Computed values

When the V_Al–B_Al complex in wurtzite AlN (charge -2, spin 1/2, about C1 symmetry, nucleus: Al with 4 N at 1.88 to 1.94 Å, 1.94 Å from the atom with the most spin) is calculated with DD-PBE0 on HSE06 geometries (remark: the isotropic part lacks core polarization), the ²⁷Al isotropic hyperfine coupling constant is -28.8 MHz and the ²⁷Al anisotropic hyperfine constant b (A∥ = a + 2b) is 0.79 MHz.
When a vacancy of O in α-Al2O3 (space group R-3c) (charge +1, spin 1/2, about C2 symmetry, nucleus: Al with 5 O at 1.79 to 1.96 Å, 2.94 Å from the atom with the most spin, mean of 2 alike) is calculated with HSE06 hybrid DFT (remark: the isotropic part lacks core polarization), the ²⁷Al isotropic hyperfine coupling constant is 30.1 MHz and the ²⁷Al anisotropic hyperfine constant b (A∥ = a + 2b) is 5.82 MHz.